Computed values

AlBP2 (Pmn21), ε_[001] = +2.4%, uniaxial; DFT (r2SCAN); longest P bond length in the first coordination shell: 2.109 Å; strain averaged over the two transverse directions: -0.289 %
CoPS (Pmn21), +2% uniaxial strain along [100]; hybrid DFT (HSE06); longest P bond length in the first coordination shell: 2.244 Å; strain averaged over the two transverse directions: -0.384 %
LiSi2P3 (Imm2); hybrid DFT (HSE06); longest P bond length in the first coordination shell: 2.456 Å
Al5P2As2Sb (Imm2); DFT (r2SCAN); longest P bond length in the first coordination shell: 2.407 Å
MoPAs (Cmc21), -1.5% biaxial strain in the (001) plane; DFT (r2SCAN); longest P bond length in the first coordination shell: 2.486 Å; strain component in the direction normal to (001): 1.074 %
BaHfP2O8 (C2/m), +1.5% uniaxial strain along [001]; DFT (r2SCAN); longest P bond length in the first coordination shell: 1.552 Å; strain averaged over the two transverse directions: -0.359 %
CdP2 (Pna21), +1.2% equibiaxial strain in (001); hybrid DFT (HSE06); longest P bond length in the first coordination shell: 2.209 Å; strain component in the direction normal to (001): -1.123 %
InGaBAlP4 (Pm), -1.2% uniaxial strain along [001]; hybrid DFT (HSE06); longest P bond length in the first coordination shell: 2.505 Å; strain averaged over the two transverse directions: 0.318 %
WP2 (Cmc21), +2% biaxial strain in the (001) plane; DFT (r2SCAN); longest P bond length in the first coordination shell: 2.167 Å; strain component in the direction normal to (001): -1.254 %
Ge4RuP4 (P1), +1.5% equibiaxial strain in (001); hybrid DFT (HSE06); longest P bond length in the first coordination shell: 2.416 Å; strain component in the direction normal to (001): -0.929 %
AlGaNP (P1), +2.25% uniaxial strain along [100]; DFT (r2SCAN); longest P bond length in the first coordination shell: 2.358 Å; strain averaged over the two transverse directions: -0.506 %
GaAl2BP4 (Pmm2), at p = 4.5 GPa; DFT (r2SCAN); longest P bond length in the first coordination shell: 2.320 Å; ΔV/V_0: -4.052 %
ordered NbAs0.25P0.75 (C2), -1.5% equibiaxial strain in (001); DFT (r2SCAN); longest P bond length in the first coordination shell: 2.582 Å; strain component in the direction normal to (001): 0.658 %
Ga2Al3P4As (Imm2), at p = 2 GPa; hybrid DFT (HSE06); longest P bond length in the first coordination shell: 2.361 Å; ΔV/V_0: -2.187 %
In2Al2N3P (Cm), ε_[001] = +1.5%, uniaxial; DFT (r2SCAN); longest P bond length in the first coordination shell: 2.415 Å; strain averaged over the two transverse directions: -0.415 %
B2NP (Pmc21), +3.6% equibiaxial strain in (001); DFT (r2SCAN); longest P bond length in the first coordination shell: 2.022 Å; strain component in the direction normal to (001): -0.430 %